Computed values

HSE gives a neutral In vacancy in Pd5In (space group R32) (24-atom cell, Pd-rich) (remark: doubtful: it includes the strain energy of another functional's geometry) a ΔE$_{f}$ of 1.55 eV. DFT-LDA predicts that monoclinic Sn$_{3}$S$_{4}$Se$_{2}$ (space group C2/m) has a cell volume per atom of 22.6 A^3/atom. HSE gives the (10-10) surface of LiTl2TiCl6 (space group P-3m1) (11.9 Å film) a surface energy σ of 0.05 J m⁻². HSE06+D3(BJ) gives a sheet of Ag2BrCl3 (space group Pm) (5 layers) a calculated bandgap of 0.00 eV. HSE gives monoclinic intermetallic RuCo$_{2}$CuAl$_{4}$ (space group C2/m) a mean density of states in a window of roughly ±0.4 eV centred on E$_{F}$ of 0.193 states/eV per atom. r²SCAN gives the (001) surface of ZrF4 (space group P21/c) (3.8 Å film) an EA of 5.24 eV. GGA-PBEsol predicts that the (110) face of orthorhombic LaYNi$_{2}$Ge$_{4}$ (lanthanum yttrium nickel germanide) (space group Amm2) (7.4 Å film) has a mean density of states in a window of roughly ±0.2 eV centred on E$_{F}$ of 0.621 states/eV per atom. HSE predicts that a monoclinic Ba$_{2}$GeNAs(010) slab (space group P2$_{1}$/m) (10.4 Å film) has a calculated lowest direct bandgap of 0.702 eV.